Calculated properties

Crystal, Symmetry, Case, Method, Result
ordered Cs0.4Li0.6I, C2/m, -, r2SCAN+rVV10 shifted to the HSE06 gap, energy at which direct absorption first reaches 1 per micrometre 5.10 eV; computed onset–gap separation (E_onset − E_gap) 0.15 eV; energy at which direct absorption first reaches 10 per micrometre 5.80 eV; direct absorption coefficient at 589 nm 0.00 per μm; ideal solar conversion efficiency of a 0.5 micron thick PV cell without phonon-assisted absorption 0.0 %
Ca2AcPaSb4 (calcium actinium protactinium antimonide), P2/m, -, r2SCAN+rVV10, energy above the convex hull 48 meV/atom; cohesive energy 4.38 eV/atom; density 6.40 g/cc; SOC-corrected formation energy -1.109 eV/atom
Tl2Mn3Br8 (thallium manganese bromide), C2/m, -, r2SCAN+U+rVV10, E_f -1.13 eV/atom
SbAs2, C2/m, -, r2SCAN+rVV10, elastic constant C11 65.2 GPa; elastic constant C12 48.1 GPa; elastic constant C13 26.5 GPa; elastic constant C22 115 GPa; elastic constant C23 17.6 GPa; elastic constant C33 75.3 GPa
Cu2LaSb2O4Se2, I4/mmm, -, r2SCAN+rVV10, occupation n_5d per La atom 1.1; mean energy of the filled lanthanum 5d states measured from the Fermi level -4.88 eV; occupation n_4f per La atom 0.2; mean energy of the filled lanthanum 4f states measured from the Fermi level -3.59 eV; occupation n_3d per Cu atom 9.7; mean energy of the filled copper 3d states measured from the Fermi level -2.46 eV
Li8YO6 (lithium yttrium oxide), R-3, -, DFT-r2SCAN, minimum Li–O interatomic distance 1.88 Å; minimum Y–O interatomic distance 2.25 Å
YCoZn2, Cmcm, -, DFT-r2SCAN, E_f -0.22 eV/atom
barium zirconium selenide, Pnma, -, r2SCAN+rVV10, elastic constant C44 33.5 GPa; elastic constant C55 28.4 GPa; elastic constant C66 42.1 GPa
intermetallic BaPd3In2, P6/mmm, -, DFT-r2SCAN, Ba 5d projected DOS at the Fermi level (states/eV per Ba atom) 0.20; Pd 4d projected DOS at the Fermi level (states/eV per Pd atom) 0.15; In 5s projected DOS at the Fermi level (states/eV per In atom) 0.052; In 5p projected DOS at the Fermi level (states/eV per In atom) 0.31
BaCu2(PO4)2·H2O, P2_12_12_1, -, r2SCAN shifted to the HSE06 gap, long-wavelength refractive index 1.73; electronic dielectric constant 2.98; index of refraction at 589 nm 1.76; Δn(λ → ∞) 0.009; refractive-index anisotropy at 589 nm 0.010; Abbe coefficient 31
intermetallic LiPrSn, P6_3mc, -, DFT-r2SCAN, elastic constant C11 107 GPa; elastic constant C12 22.8 GPa; elastic constant C13 29.4 GPa; elastic constant C33 83.9 GPa; elastic constant C44 46.1 GPa
BaGdCuSe3 (barium gadolinium copper selenide), Cmcm, -, DFT-HSE06, computed direct band gap 2.07 eV
BaPtAuSb2 (barium platinum gold antimonide), P2_1/m, -, r2SCAN+rVV10, average Bader charge of Ba 1.32 e; average Bader charge of Pt -0.89 e; average Bader charge of Au -0.82 e; average Bader charge of Sb 0.19 e
ordered Sn0.2Ge0.8Te, Immm, -, r2SCAN+rVV10, computed band gap including spin-orbit coupling 0.00 eV
K2Ba2O3 (potassium barium oxide), C2/m, -, r2SCAN+rVV10, electron effective mass m* 0.57 m0
NaTl3Cl6 (sodium thallium chloride), P2_1/c, -, DFT-HSE06, computed direct band gap 2.81 eV; computed band gap including spin-orbit coupling 2.75 eV; computed minimum direct band gap with spin-orbit coupling 2.82 eV
intermetallic CaLaAl, R-3m, -, DFT-r2SCAN, interband imaginary permittivity ε″ at 3 eV 10; interband imaginary permittivity ε″ at 5 eV 3.8
intermetallic Gd3Mg3HgIn2, P-62m, -, DFT-r2SCAN, V/N 25.5 Å³/atom
MoP4O12, P-1, -, DFT-HSE06, computed electronic band gap 2.16 eV
inverse spinel nickel gallate, Imma, -, r2SCAN+U shifted to the HSE06 gap, long-wavelength refractive index 1.94; electronic dielectric constant 3.74; index of refraction at 589 nm 1.97; Δn(λ → ∞) 0.013; refractive-index anisotropy at 589 nm 0.014; Abbe coefficient 37
orthorhombic SnPd2, -, 119Sn Mössbauer spectroscopy, DFT-r2SCAN, Sn isomer shift relative to CaSnO3 or SnO2 1.54 mm/s; QS(Sn) -0.84 mm/s; electric field gradient Vzz at Sn 10.0 ×10²¹ V/m²; asymmetry parameter η of the Sn EFG tensor 0.24
BaGeTe3, C2/m, -, r2SCAN+rVV10, average Bader charge of Ba 1.44 e; average Bader charge of Ge 0.46 e; average Bader charge of Te -0.63 e
Y5MgS6 (yttrium magnesium sulfide), C2/m, -, DFT-r2SCAN, V/N 20.6 Å³/atom
ScCuSi2 (scandium copper silicide), Cmcm, -, DFT-r2SCAN, mean interband ε″ (800–2500 nm) 45